Computed values

With PBEsol on HSE06 geometries, we obtain for an Au(Al) center in wurtzite AlN (space group P63mc) (charge +2, spin 1, about C3v symmetry, nucleus: Al with 4 N at 1.86 to 1.89 Å, 1.89 Å from the atom with the most spin, mean of 6 alike) (remark: the isotropic part lacks core polarization) a ²⁷Al Fermi contact coupling A_iso of -2.11 MHz and a ²⁷Al dipolar hyperfine coupling b (A∥ = a_iso + 2b) of 0.98 MHz.